At the r²SCAN+rVV10 level, an unsupported (100) nanosheet comprising 6 cationic layers of antipolar Pbca-HfO2 (Miller indices based on a 10.0 × 5.2 × 5.0 Å unit cell, relaxed in-plane lattice constants, areas taken before relaxation, unpassivated) (remark: not checked against measurements) shows a mean bond length of O bound to 2 cations (at the surface) of 1.98 Å, a mean Bader charge of O bound to 2 cations (at the surface) of -1.23 e, a mean bond length of O bound to 4 cations (at the surface) of 2.21 Å and a mean Bader charge of O bound to 4 cations (at the surface) of -1.37 e.